Relaxed structures from a DFT study of a Si vacancy near the interface of HfO2/SiO2 on Si(110)

They can include metastable forms and reference structures, such as a clean host or a free molecule. Learned potentials proposed many of the starting structures, and made any amorphous part.

A periodic cell (H4Hf34O130Si121), relaxed in r2SCAN:
289
Lattice="10.8885 0 0 0 11.549 0 -0.6497 0.8591 35.8661" pbc="T T T"
Si 2.395 5.843 0.198
Si 8.008 5.99 0.313
Si 1.171 7.902 0.344
Si 6.698 7.971 0.314
Si 2.548 9.851 0.299
Si 6.747 3.946 0.399
Si 7.893 10.033 0.379
Si 2.573 2.114 0.504
Si 6.484 0.369 0.558
Si 8.099 2.034 0.58
Si 1.101 3.926 0.562
Si 1.233 0.194 0.708
Si 3.917 5.951 2.118
Si 5.291 7.904 2.237
Si 5.333 4.043 2.324
Si 9.339 5.973 2.296
Si 10.718 7.917 2.31
Si 3.867 9.799 2.286
Si 9.338 9.863 2.312
Si 5.168 0.199 2.436
Si 3.895 2.153 2.431
Si 9.442 2.077 2.477
Si 10.688 4.042 2.472
Si 10.784 0.161 2.671
Si 2.563 5.977 4.134
Si 8.01 5.985 4.23
Si 1.172 7.89 4.24
Si 6.626 7.887 4.199
Si 8.002 9.812 4.247
Si 6.636 0.176 4.271
Si 2.509 2.132 4.341
Si 7.996 2.095 4.311
Si 1.19 4.073 4.339
Si 6.671 4.058 4.261
Si 2.539 9.801 4.272
Si 1.205 0.172 4.646
Si 5.277 4.071 6.146
Si 3.889 5.97 6.1
Si 5.265 7.865 6.112
Si 5.27 0.187 6.17
Si 3.944 2.133 6.179
Si 10.704 4.049 6.249
Si 9.354 5.978 6.161
Si 10.721 7.892 6.177
Si 3.932 9.8 6.165
Si 9.337 9.811 6.215
Si 9.353 2.107 6.26
Si 10.685 0.17 6.674
Si 6.569 7.85 8.043
Si 6.614 0.193 8.086
Si 2.628 2.165 8.095
Si 7.933 2.153 8.12
Si 6.601 4.074 8.075
Si 2.569 5.957 8.075
Si 7.98 5.973 8.057
Si 1.221 7.921 8.072
Si 2.601 9.808 8.088
Si 7.906 9.761 8.075
Si 1.2 4.025 8.153
Si 10.707 11.716 9.377
Si 9.41 2.082 9.944
Si 9.412 5.984 9.909
Si 9.354 9.838 9.909
Si 3.907 2.141 10.034
Si 5.304 4.039 10.021
Si 3.89 5.922 10.045
Si -0.158 7.916 9.96
Si 5.23 7.859 9.962
Si 3.91 9.816 10.033
Si 5.26 11.745 10
Si -0.179 4.049 10.064
Si 1.093 11.721 11.456
Si 2.339 2.144 11.802
Si 6.873 4.004 11.793
Si 8.096 5.983 11.805
Si 6.727 7.874 11.751
Si 8.125 2.029 11.933
Si 1.23 7.863 11.86
Si 8.048 9.833 11.893
Si 2.489 9.851 11.925
Si 6.661 11.76 11.874
Si 2.524 5.931 11.989
Si 1.017 4.054 12.115
Si 5.36 4.057 13.497
Si -0.131 11.708 13.515
Si 5.128 0.42 13.621
Si 3.792 2.312 13.566
Si 5.395 8.004 13.638
Si 4.072 9.901 13.709
Si 4.081 5.991 13.775
Si 9.284 5.986 13.81
Si -0.08 7.774 13.771
Si 9.498 9.688 13.783
Si 9.237 1.883 14.053
Si 10.447 3.977 14.139
O 1.231 11.872 14.501
H 5.789 0.69 14.902
H 8.294 6.205 14.904
O 6.364 8.354 14.919
O 3.246 2.774 15.093
O 5.613 3.902 15.168
O 0.831 7.801 15.175
O 8.757 9.386 15.237
O 8.267 1.435 15.341
O 3.519 5.466 15.27
O 3.839 9.606 15.332
O 0.259 4.213 15.644
Si 4.09 4.007 15.815
Si 7.283 9.24 15.902
O 6.837 10.791 16.113
Si 1.266 11.574 16.086
O 0.432 10.196 16.262
Si 0.891 8.668 16.53
Si 7.634 0.583 16.595
Si 3.425 9.918 16.844
O 2.719 11.379 16.764
O 0.553 1.192 16.899
Si -0.115 4.489 17.183
O 2.365 8.731 17.199
O 7.207 8.481 17.313
O 4.038 3.901 17.407
O 9.422 5.38 17.35
O 6.566 1.442 17.49
O -0.113 8.107 17.64
O 8.813 11.656 17.606
O 10.439 3.151 18.023
O 1.081 5.252 17.972
O 4.497 9.95 18.06
Si 0.514 1.903 18.332
O 7.06 5.886 18.62
Si 8.65 5.756 18.699
O 1.957 2.302 18.973
Si 6.527 1.819 19.077
Hf 6.859 7.94 19.148
O 8.986 7.332 19.156
Si 10.475 8.028 19.205
O 7.318 3.183 19.327
Hf 3.655 3.717 19.326
Hf 9.13 11.145 19.469
O -0.066 0.97 19.565
Si 1.266 5.565 19.576
O 4.781 7.929 19.637
Si 4.221 9.503 19.618
O 5.017 2.066 19.721
O 2.853 5.593 19.819
O 7.715 9.634 19.839
O 7.272 0.626 19.937
O 0.608 7.016 19.93
O 10.377 9.456 19.962
O 9.002 4.993 20.085
O 2.728 9.809 20.109
O 0.589 4.401 20.464
O 5.026 4.78 20.488
Hf 7.002 4.558 20.721
O 5.226 10.162 20.698
Hf 1.616 1.462 21.045
O 6.702 6.726 20.994
O 2.998 2.959 21.115
Hf 4.49 6.646 21.392
O 9.039 11.313 21.511
Hf 6.912 10.776 21.566
O 3.183 12.035 21.763
Hf 10.106 4.675 21.914
Hf 4.595 2.111 21.963
O 3.087 7.969 21.999
O 0.725 11.203 21.975
O 6.397 3.065 22.051
O 9.554 7.449 22.078
Hf 2.494 10.001 22.122
Hf 9.996 9.44 22.21
O 8.082 5.036 22.529
O 7.787 9.216 22.547
O 5.67 12.016 22.615
O 9.457 2.883 22.668
O 1.026 2.158 22.81
O 3.411 5.584 22.784
Hf 7.737 7.138 22.797
O 0.949 8.791 22.935
O 0.529 5.558 22.989
O 5.606 7.414 23.087
Hf 10.143 0.884 23.222
Hf 1.789 6.992 23.446
O 3.764 2.892 23.707
Hf 7.589 2.926 23.742
O 3.8 10.029 23.739
O 8.249 0.998 23.9
O 9.774 10.488 23.875
O 5.986 4.699 24.435
Hf 4.019 4.837 24.521
Hf 4.888 8.501 24.611
O 6.304 10.133 24.627
Hf 4.99 11.688 24.571
Hf 1.913 2.291 24.732
O 6.059 1.891 24.793
O 8.336 6.78 24.751
O 3.335 7.133 24.826
O 0.196 1.139 25.004
O 3.146 0.777 25.255
O 2.084 4.275 25.26
O 0.681 6.818 25.365
Hf 8.292 10.552 25.418
O 7.969 3.54 25.639
Hf 7.158 5.467 26.004
O 5.864 7.095 25.995
O 9.761 9.265 26.03
Hf 9.804 7.374 26.128
O 8.875 12.046 26.497
O 3.894 5.419 26.642
O 4.511 9.247 26.594
O 5.289 11.818 26.637
Hf 6.462 2.358 26.741
Hf 1.752 5.676 26.795
O 1.6 2.051 26.883
O 7.38 9.819 27.071
Hf -0.1 12.071 27.058
O 4.414 2.57 27.192
O 8.586 6.153 27.325
Hf 3.262 0.803 27.411
O 6.234 4.295 27.392
O 1.743 10.844 27.379
Hf 4.454 7.345 27.456
O 0.146 4.677 27.57
O 2.442 7.549 27.608
Hf 5.732 10.205 27.914
O -0.134 7.434 27.999
Hf 1.118 9.052 28.277
Hf 4.406 4.186 28.423
O 6.834 1.691 28.535
O -0.425 1.76 28.495
O 2.466 4.557 28.469
O -0.487 10.476 28.516
Hf 1.041 3.051 28.705
O 5.34 8.511 28.942
Hf 9.769 5.682 28.979
O 4.9 6.068 29.029
O 4.303 11.444 29.016
O 2.633 1.833 29.265
O 8.258 4.617 29.729
O 8.042 11.314 29.656
Si 9.504 10.653 29.865
Si 7.314 1.178 29.978
O 0.199 4.352 30.135
O 1.731 8.985 30.091
O 4.672 3.299 30.328
O 9.186 9.182 30.351
Hf 4.102 1.143 30.598
Hf 5.342 7.226 30.642
O 8.346 2.193 30.672
O 9.734 6.748 30.65
O 6.028 0.922 30.918
O -0.503 11.481 30.935
O 7.211 7.535 31.049
Si 8.171 3.753 31.086
Si 8.772 7.901 31.218
O 3.981 8.409 31.39
Si 2.387 8.508 31.513
O 0.424 2.321 31.64
Si 0.054 3.908 31.707
Si 5.181 4.052 31.729
O 4.81 5.599 31.715
O 6.782 3.917 31.887
O 1.778 7.064 31.926
O 9.393 4.105 32.118
O 3.293 11.792 32.149
Si -0.22 0.915 32.171
O 1.11 4.665 32.667
O 1.989 9.535 32.688
O 4.421 3.112 32.84
O 8.986 8.327 32.767
O 9.322 1.16 33.024
Si 1.281 6.203 33.19
Si 2.283 11.048 33.175
O 0.868 11.822 33.163
O -0.193 6.613 33.686
Si 9.569 7.675 34.103
Si 4.35 3.047 34.472
O 2.267 6.409 34.484
Si 8.954 1.137 34.587
O 2.743 10.956 34.743
O 8.403 6.89 34.905
O 8.121 11.322 34.902
O 5.044 1.681 35.02
O 8.151 2.495 34.985
O 2.807 3.035 34.963
O 5.108 4.395 34.991
O -0.635 8.829 35.016
H 5.15 8.817 34.986
H -0.494 4.61 35.289
O -0.584 1.151 35.441

A periodic cell (H4Hf34O130Si121, charge -4), relaxed in r2SCAN:
289
Lattice="10.8885 0 0 0 11.549 0 -0.6497 0.8591 35.8661" pbc="T T T"
Si 2.346 5.869 0.226
Si 7.97 6.02 0.344
Si 6.658 7.997 0.337
Si 2.495 9.885 0.32
Si 6.707 3.978 0.421
Si 1.124 7.928 0.374
Si 7.856 10.061 0.395
Si 2.535 2.145 0.538
Si 6.442 0.399 0.57
Si 8.057 2.065 0.585
Si 1.053 3.952 0.59
Si 1.175 0.235 0.678
Si 3.87 5.973 2.131
Si 5.29 4.073 2.339
Si 9.283 5.992 2.338
Si 5.241 7.922 2.253
Si 10.675 7.932 2.343
Si 3.821 9.82 2.308
Si 9.286 9.879 2.323
Si 5.13 0.219 2.45
Si 9.388 2.1 2.481
Si 3.86 2.179 2.462
Si 10.646 4.062 2.506
Si 10.737 0.183 2.614
Si 2.545 5.988 4.168
Si 6.551 7.913 4.232
Si 6.574 0.188 4.307
Si 7.929 2.121 4.311
Si 6.594 4.063 4.298
Si 7.943 6 4.28
Si 1.152 7.903 4.268
Si 2.51 9.823 4.31
Si 7.945 9.814 4.259
Si 2.489 2.137 4.383
Si 1.169 4.083 4.364
Si 1.154 0.188 4.556
Si 3.901 5.978 6.133
Si 5.209 0.196 6.225
Si 9.336 2.103 6.204
Si 5.212 4.02 6.212
Si 9.352 5.983 6.177
Si 5.204 7.934 6.173
Si 10.715 7.905 6.212
Si 9.327 9.829 6.174
Si 3.809 2.098 6.328
Si 10.699 4.046 6.281
Si 3.8 9.85 6.299
Si 10.676 0.187 6.528
Si 6.61 7.882 8.048
Si 8.012 2.122 8.136
Si 6.64 4.033 8.09
Si 2.57 5.947 8.085
Si 7.98 5.969 8.072
Si 1.259 7.903 8.099
Si 7.99 9.786 8.103
Si 6.643 11.737 8.092
Si 2.365 1.941 8.238
Si 1.25 4.015 8.173
Si 2.356 9.977 8.24
Si 0.49 11.722 9.025
Si 9.65 1.942 9.847
Si 9.59 9.974 9.832
Si 9.443 5.973 9.916
Si 3.902 2.134 10.019
Si 5.333 4.001 10.032
Si 3.946 5.908 10.031
Si -0.149 7.913 9.96
Si 5.262 7.866 9.957
Si 3.92 9.799 10.021
Si 5.274 11.738 10
Si -0.163 4.036 10.053
Si 1.18 11.701 11.433
Si 6.807 7.881 11.712
Si 8.265 1.985 11.823
Si 6.943 3.943 11.781
Si 8.12 5.953 11.795
Si 1.29 7.847 11.841
Si 8.17 9.832 11.785
Si 6.75 11.746 11.829
Si 2.415 2.116 11.858
Si 2.583 5.91 11.977
Si 2.551 9.84 11.951
Si 1.078 4.029 12.096
Si 5.456 4.026 13.522
Si -0.023 11.664 13.475
Si 5.223 0.396 13.592
Si 3.882 2.3 13.601
Si 5.475 7.983 13.593
Si 4.161 5.964 13.747
Si -0.033 7.749 13.735
Si 9.558 9.669 13.722
Si 4.157 9.873 13.677
Si 9.336 5.955 13.786
Si 9.342 1.838 13.969
Si 10.514 3.951 14.115
O 1.302 11.804 14.523
H 5.883 0.62 14.884
H 8.368 6.174 14.902
O 6.432 8.31 14.897
O 3.346 2.754 15.141
O 5.693 3.92 15.208
O 0.849 7.781 15.167
O 8.825 9.354 15.192
O 8.386 1.357 15.267
O 3.591 5.461 15.255
O 3.93 9.586 15.309
O 0.306 4.182 15.647
Si 4.162 4.018 15.844
Si 7.361 9.19 15.869
O 6.929 10.74 16.124
Si 1.325 11.525 16.102
O 0.475 10.164 16.323
Si 7.763 0.535 16.533
Si 0.936 8.626 16.527
Si 3.491 9.86 16.81
O 2.778 11.317 16.779
O 0.651 1.172 16.905
Si -0.053 4.445 17.188
O 2.431 8.667 17.151
O 7.283 8.404 17.272
O 6.738 1.459 17.4
O 4.068 3.941 17.437
O 9.48 5.326 17.372
O 8.935 11.605 17.559
O -0.035 8.042 17.657
O 10.499 3.106 18.03
O 1.137 5.198 17.999
O 4.566 9.866 18.023
Si 0.579 1.864 18.343
O 7.113 5.833 18.602
Si 8.698 5.697 18.714
Si 6.604 1.775 18.993
O 2.012 2.275 19.003
Hf 6.898 7.88 19.104
O 9.037 7.275 19.158
Si 10.53 7.962 19.216
O 7.408 3.113 19.363
Hf 3.778 3.576 19.369
Hf 9.189 11.095 19.429
O 5.073 1.998 19.492
O -0.004 0.921 19.56
Si 1.335 5.495 19.604
O 4.801 7.834 19.579
Si 4.245 9.41 19.567
O 7.326 0.547 19.834
O 7.79 9.566 19.751
O 2.909 5.538 19.88
O 0.647 6.941 19.953
O 10.435 9.394 19.969
O 2.749 9.73 20.037
O 9.039 4.95 20.112
O 0.636 4.339 20.495
O 5.091 4.748 20.467
O 5.26 10.044 20.646
Hf 7.032 4.472 20.75
Hf 1.694 1.449 21.048
O 6.731 6.675 20.981
O 3.111 2.869 21.185
Hf 4.474 6.578 21.339
Hf 6.939 10.715 21.474
O 9.067 11.275 21.481
O 3.213 11.931 21.684
Hf 10.137 4.641 21.926
O 3.076 7.934 21.942
O 0.74 11.177 21.982
O 6.405 3.032 22.093
O 9.576 7.399 22.082
Hf 2.502 9.967 22.053
Hf 9.996 9.405 22.191
Hf 4.586 2.005 22.341
O 7.817 9.165 22.486
O 8.113 4.991 22.559
O 5.833 11.904 22.569
O 9.496 2.828 22.655
O 1.082 2.104 22.849
O 3.39 5.605 22.784
Hf 7.736 7.105 22.761
O 0.952 8.773 22.909
O 0.539 5.535 23.019
O 5.605 7.409 23.061
Hf 10.198 0.845 23.217
Hf 1.8 6.997 23.419
Hf 7.617 2.856 23.731
O 3.77 9.984 23.71
O 3.65 3.081 23.867
O 9.777 10.451 23.866
O 8.305 0.966 23.961
O 5.919 4.788 24.457
Hf 4.854 11.658 24.494
Hf 3.963 4.952 24.579
Hf 4.953 8.521 24.583
O 6.34 10.078 24.592
O 5.994 1.91 24.692
Hf 1.896 2.348 24.773
O 8.305 6.794 24.751
O 3.317 7.167 24.821
O 0.168 1.141 25.032
O 3.064 0.793 25.334
O 1.99 4.358 25.347
O 0.638 6.865 25.377
Hf 8.265 10.593 25.372
O 7.896 3.543 25.631
Hf 7.118 5.476 25.983
O 5.835 7.128 26.019
Hf 9.755 7.408 26.113
O 9.728 9.297 26.052
O 8.836 12.061 26.522
O 4.488 9.302 26.579
O 5.251 11.9 26.63
Hf 6.331 2.372 26.675
O 3.818 5.5 26.705
Hf 1.67 5.736 26.835
O 1.536 2.09 26.93
O 7.353 9.87 27.062
Hf -0.158 12.103 27.068
O 4.31 2.627 27.201
O 8.539 6.191 27.331
Hf 3.207 0.835 27.42
O 6.151 4.327 27.361
O 1.686 10.872 27.417
Hf 4.416 7.417 27.454
O 0.073 4.699 27.601
O 2.405 7.634 27.626
Hf 5.705 10.269 27.872
O -0.156 7.434 27.996
Hf 1.061 9.087 28.282
Hf 4.347 4.251 28.422
O -0.482 1.783 28.528
O 6.778 1.796 28.498
O 2.4 4.602 28.518
O 10.331 10.486 28.526
Hf 0.982 3.079 28.723
O 5.313 8.577 28.948
Hf 9.709 5.73 28.976
O 4.866 6.126 29.036
O 4.266 11.489 29.026
O 2.565 1.862 29.313
O 7.982 11.405 29.608
O 8.176 4.71 29.761
Si 7.256 1.268 29.932
Si 9.417 10.702 29.851
O 1.643 9.014 30.113
O 0.12 4.392 30.154
O 4.611 3.352 30.335
O 9.023 9.259 30.37
Hf 4.048 1.182 30.6
O 9.688 6.834 30.637
Hf 5.29 7.279 30.637
O 8.288 2.272 30.65
O 5.986 1.001 30.892
O 10.312 11.514 30.924
Si 8.101 3.82 31.098
O 7.15 7.547 31.106
Si 8.706 7.952 31.235
O 3.912 8.448 31.384
Si 2.319 8.535 31.52
O 0.344 2.358 31.652
Si -0.018 3.947 31.72
Si 5.112 4.1 31.737
O 4.747 5.65 31.716
O 6.714 3.963 31.907
O 1.726 7.086 31.939
O 9.323 4.155 32.138
Si -0.292 0.943 32.162
O 3.25 11.811 32.155
O 1.048 4.693 32.678
O 1.935 9.558 32.702
O 8.95 8.375 32.78
O 4.358 3.162 32.854
O 9.238 1.173 32.998
O 0.811 11.842 33.129
Si 1.223 6.23 33.208
Si 2.228 11.075 33.179
O -0.255 6.641 33.681
Si 9.522 7.712 34.121
Si 4.308 3.09 34.491
O 2.207 6.437 34.496
Si 8.909 1.172 34.576
O 2.68 10.989 34.744
O 8.353 6.93 34.916
O 8.098 11.352 34.917
O 5.005 1.719 35.021
O 8.099 2.523 34.976
O 2.767 3.081 34.987
O 5.074 4.437 34.995
H 5.124 8.827 34.995
O 10.22 8.859 35.024
O -0.582 1.223 35.345
H -0.527 4.632 35.303

A periodic cell (H4Hf34O130Si121, charge -4), relaxed in r2SCAN:
289
Lattice="10.8885 0 0 0 11.549 0 -0.6497 0.8591 35.8661" pbc="T T T"
Si 2.45 5.856 0.225
Si 8.064 6.003 0.33
Si 6.774 7.989 0.331
Si 2.597 9.872 0.314
Si 6.806 3.963 0.416
Si 1.221 7.917 0.369
Si 7.965 10.055 0.428
Si 2.64 2.124 0.529
Si 6.543 0.386 0.575
Si 8.152 2.052 0.626
Si 1.163 3.934 0.587
Si 1.281 0.216 0.729
Si 3.99 5.962 2.139
Si 5.373 7.916 2.248
Si 5.416 4.053 2.342
Si 9.384 5.978 2.313
Si 10.761 7.927 2.329
Si 3.949 9.798 2.263
Si 3.983 2.175 2.425
Si 9.392 9.885 2.368
Si 5.245 0.207 2.458
Si 9.49 2.078 2.526
Si 10.735 4.046 2.489
Si -0.03 0.174 2.695
Si 2.603 5.985 4.142
Si 8.034 5.985 4.239
Si 6.704 7.923 4.221
Si 2.601 9.822 4.214
Si 6.718 0.18 4.308
Si 2.579 2.132 4.299
Si 6.742 4.025 4.296
Si 1.223 7.908 4.255
Si 8.122 2.074 4.428
Si 1.24 4.071 4.354
Si 8.125 9.835 4.362
Si 1.296 0.184 4.653
Si 3.937 5.976 6.108
Si 9.388 5.979 6.148
Si 5.297 7.889 6.103
Si 3.938 9.8 6.145
Si 5.282 0.196 6.163
Si 3.939 2.145 6.194
Si 10.711 4.043 6.249
Si 5.3 4.055 6.15
Si 10.722 7.904 6.173
Si 9.599 1.96 6.34
Si 9.579 9.97 6.29
Si 0.559 0.176 7.119
Si 2.367 1.951 7.936
Si 2.364 9.975 7.902
Si 7.986 5.97 8.036
Si 1.251 7.906 8.039
Si 6.617 7.882 8.023
Si 7.991 9.786 8.038
Si 8.014 2.131 8.085
Si 1.244 4.019 8.12
Si 6.64 4.04 8.067
Si 2.57 5.953 8.066
Si 6.649 11.74 8.068
Si 10.673 11.716 9.539
Si 3.779 2.093 9.88
Si 9.412 5.976 9.893
Si -0.163 7.918 9.927
Si 5.183 7.912 9.887
Si 3.794 9.856 9.869
Si 5.211 11.745 9.934
Si 9.39 2.079 9.991
Si -0.175 4.039 10.03
Si 5.241 3.98 9.962
Si 3.911 5.923 10.011
Si 9.333 9.836 9.958
Si 1.06 11.715 11.521
Si 6.658 7.871 11.712
Si 2.34 2.13 11.776
Si 6.791 3.987 11.776
Si 8.034 5.969 11.752
Si 1.22 7.853 11.827
Si 6.606 11.757 11.833
Si 8.071 2.038 11.937
Si 2.475 9.846 11.854
Si 7.985 9.814 11.9
Si 2.526 5.927 11.957
Si 1.019 4.047 12.086
Si 5.322 4.061 13.519
Si -0.142 11.68 13.544
Si 5.098 0.403 13.603
Si 3.773 2.309 13.565
Si 5.351 7.985 13.61
Si 4.037 9.885 13.643
Si -0.115 7.763 13.718
Si 4.034 5.982 13.781
Si 9.25 5.965 13.755
Si 9.454 9.669 13.768
Si 9.234 1.868 14.018
Si 10.443 3.969 14.106
O 1.215 11.824 14.547
H 5.786 0.609 14.882
H 8.289 6.182 14.876
O 6.322 8.35 14.894
O 3.209 2.764 15.097
O 5.564 3.911 15.2
O 0.766 7.787 15.152
O 8.752 9.31 15.241
O 8.284 1.404 15.319
O 3.459 5.46 15.281
O 3.755 9.585 15.267
O 0.238 4.205 15.633
Si 4.034 4.003 15.837
Si 7.269 9.189 15.885
O 6.862 10.748 16.122
Si 1.254 11.53 16.124
O 0.402 10.166 16.324
Si 0.854 8.623 16.518
Si 7.678 0.543 16.564
Si 3.4 9.846 16.797
O 2.706 11.315 16.8
O 0.58 1.173 16.929
Si -0.107 4.464 17.179
O 2.344 8.655 17.156
O 7.178 8.397 17.281
O 6.637 1.439 17.437
O 3.965 3.894 17.429
O 9.423 5.339 17.366
O -0.124 8.044 17.643
O 8.864 11.614 17.571
O 10.455 3.128 18.029
O 1.086 5.221 17.98
O 4.495 9.839 17.991
Si 0.525 1.884 18.358
O 7.063 5.837 18.61
Si 8.649 5.702 18.716
Si 6.546 1.774 19.028
O 1.963 2.281 19.012
Hf 6.853 7.884 19.126
O 8.988 7.278 19.169
Si 10.479 7.97 19.211
O 7.353 3.12 19.357
Hf 3.727 3.586 19.382
Hf 9.152 11.103 19.438
O -0.059 0.942 19.575
O 5.024 1.998 19.556
Si 1.294 5.511 19.585
O 4.758 7.832 19.582
Si 4.204 9.408 19.551
O 7.762 9.573 19.745
O 7.293 0.558 19.86
O 2.869 5.539 19.862
O 0.616 6.961 19.933
O 10.399 9.402 19.964
O 2.718 9.733 20.043
O 8.996 4.948 20.107
O 0.593 4.361 20.48
O 5.051 4.755 20.471
O 5.242 10.051 20.606
Hf 6.994 4.477 20.751
O 6.697 6.677 20.989
Hf 1.658 1.443 21.052
O 3.06 2.881 21.19
Hf 4.452 6.588 21.352
Hf 6.91 10.707 21.476
O 9.034 11.27 21.487
O 3.186 11.933 21.677
Hf 10.109 4.657 21.922
O 3.055 7.941 21.949
O 0.713 11.174 21.981
O 6.378 3.036 22.093
O 9.553 7.39 22.077
Hf 2.479 9.968 22.062
Hf 9.973 9.403 22.191
Hf 4.558 2.01 22.311
O 7.795 9.157 22.48
O 9.482 2.838 22.65
O 8.085 4.991 22.559
O 5.81 11.909 22.56
O 3.373 5.605 22.786
Hf 7.716 7.103 22.772
O 1.065 2.101 22.855
O 0.928 8.77 22.912
O 0.523 5.535 23.015
O 5.585 7.415 23.066
Hf 10.18 0.85 23.227
Hf 1.783 6.993 23.43
Hf 7.602 2.873 23.729
O 3.761 9.993 23.71
O 3.649 3.082 23.856
O 9.754 10.452 23.863
O 8.294 0.981 23.97
O 5.924 4.79 24.457
Hf 4.862 11.672 24.49
Hf 3.966 4.951 24.579
Hf 4.937 8.528 24.591
O 6.331 10.085 24.59
O 5.993 1.916 24.698
Hf 1.895 2.347 24.773
O 8.309 6.797 24.751
O 3.312 7.165 24.822
O 0.17 1.135 25.034
O 3.073 0.8 25.332
O 1.997 4.359 25.345
O 0.642 6.865 25.373
Hf 8.261 10.597 25.383
O 7.901 3.548 25.629
Hf 7.124 5.479 25.99
O 5.841 7.13 26.016
O 9.73 9.302 26.05
Hf 9.762 7.413 26.115
O 8.845 12.061 26.529
O 4.489 9.299 26.586
O 5.262 11.899 26.628
Hf 6.346 2.373 26.68
O 3.832 5.496 26.702
Hf 1.682 5.737 26.837
O 1.547 2.089 26.928
O 7.357 9.864 27.062
Hf -0.146 12.1 27.073
O 4.328 2.628 27.201
O 8.551 6.194 27.331
Hf 3.222 0.838 27.421
O 6.165 4.329 27.367
O 1.705 10.872 27.416
Hf 4.432 7.41 27.462
O 0.09 4.696 27.598
O 2.422 7.629 27.624
Hf 5.709 10.266 27.876
O -0.136 7.436 27.988
Hf 1.086 9.086 28.285
Hf 4.361 4.248 28.429
O -0.464 1.781 28.531
O 6.809 1.801 28.499
O 2.415 4.603 28.515
O 10.357 10.484 28.531
Hf 1 3.077 28.729
O 5.34 8.569 28.947
Hf 9.732 5.73 28.975
O 4.882 6.122 29.041
O 4.287 11.491 29.023
O 2.595 1.871 29.307
O 8.014 11.405 29.603
O 8.213 4.698 29.759
Si 7.292 1.268 29.931
Si 9.446 10.703 29.859
O 0.154 4.404 30.148
O 1.687 9.007 30.107
O 4.649 3.356 30.336
O 9.054 9.26 30.375
Hf 4.085 1.189 30.598
O 9.719 6.835 30.63
Hf 5.328 7.274 30.644
O 8.326 2.263 30.658
O 6.021 0.998 30.887
O -0.551 11.516 30.932
Si 8.149 3.813 31.101
O 7.187 7.549 31.117
Si 8.745 7.952 31.243
O 3.962 8.459 31.381
Si 2.367 8.531 31.515
O 0.391 2.359 31.619
Si 0.033 3.949 31.714
Si 5.161 4.097 31.741
O 4.79 5.646 31.723
O 6.763 3.967 31.907
O 1.796 7.072 31.925
O 9.374 4.152 32.135
O 3.303 11.796 32.136
Si -0.239 0.949 32.161
O 1.115 4.68 32.662
O 1.97 9.554 32.69
O 9.013 8.371 32.783
O 4.43 3.14 32.852
O 9.32 1.195 33.033
O 0.876 11.853 33.113
Si 1.301 6.216 33.199
Si 2.282 11.069 33.167
O -0.179 6.632 33.655
Si 9.607 7.703 34.114
Si 4.397 3.062 34.492
O 2.288 6.425 34.482
Si 9.018 1.168 34.619
O 2.749 10.987 34.721
O 8.45 6.907 34.904
O 8.21 11.344 34.95
O 5.105 1.697 35.021
O 8.221 2.521 35.026
O 2.849 3.043 34.962
O 5.164 4.408 34.996
O -0.568 8.843 35.011
H 5.237 8.845 34.992
H -0.405 4.627 35.288
O -0.472 1.195 35.387
